First-principles data

| Formula | Space group | Method | Remark | Result |
|---|---|---|---|---|
| W2MoReTe8 | Pm | LDA | - | mean atomic volume 24.7 Å³ per atom |
| La2CoFeO6 | P4/mmm | optB88-vdW | doubtful: it includes the strain energy of another functional's geometry | formation energy per atom -2.76 eV per atom |